Calculated properties

* CdSnO2 in P4mm, No. 99: MACE-MPA-0 (machine-learned potential) (remark: doubtful: it includes the strain energy of another functional's geometry) formation energy -1.11 eV per atom
* LaTiNS2 in I212121, No. 24: GGA-PBEsol formation energy -1.70 eV per atom